## the first transition state in the aqueous cleavage of the Si-B bond of SiH2(OH)-BH3⁻ (a cluster model of boron-doped silicon) by HF with H3O⁺, 3 further explicit waters, etchant at 1 mol/L, its parts already together, direct path with no adduct; at this point: H transfer
B3LYP-D4/C-PCM results
length of the Si–B bond to the leaving group: 1.999 angstrom
imag. freq. (abs. value): 376 cm-1